Calculated properties

We ran r²SCAN on monoclinic La4Al13 (C2/m) and found that its incompressibility is 66 GPa.

We ran r2SCAN+U on K3Cr(OH)6 (R-3c) and found that its EFG tensor eigenvalue V_zz for K is 2.81 ×10²¹ V/m², its η_Q(K) is 0.56, its abs(C_Q) for K is 4.09 MHz, its maximum potassium nuclear quadrupole resonance (NQR) frequency is 2.15 MHz, its EFG tensor eigenvalue V_zz for Cr is -0.006 ×10²¹ V/m² and its η_Q(Cr) is 0.00.

We ran r²SCAN on Hf4Ta2Zn3C3 (C2/c) and found that its ρλ product along the least favorable axis is 40.4 ×10⁻¹⁶ Ω m².

When tetragonal ZrPd2Al5 (I4/mmm) is calculated with r²SCAN, the EFG tensor eigenvalue V_zz for Zr is -3.02 ×10²¹ V/m², the η_Q(Zr) is 0.00, the abs(C_Q) for Zr is 12.9 MHz, the maximum zirconium nuclear quadrupole resonance (NQR) frequency is 3.86 MHz, the EFG tensor eigenvalue V_zz for Pd is -0.19 ×10²¹ V/m² and the η_Q(Pd) is 0.00.

We ran r²SCAN on orthorhombic HfCoRhPt (Pmmm) and found that its real permittivity ε′ at 633 nm is 16 and its dielectric loss factor ε″ at 633 nm wavelength is 25.

We ran r²SCAN on monoclinic Ag3Zn2 (C2/m) and found that its formation energy is 0.0 eV atom⁻¹.

We ran r²SCAN on tetragonal RhPt6Ag (P4/mmm) and found that its perceptual lightness L* is 89, its CIELAB a* is 0.00, its color parameter b* is 3 and its chroma C* is 3.

We ran r²SCAN on Ag5F6 (C2/m) and found that its reflectivity at 450 nm is 9 %, its reflectivity at 550 nm is 6 %, its reflectivity at 633 nm is 5 % and its reflectivity at 650 nm is 5 %.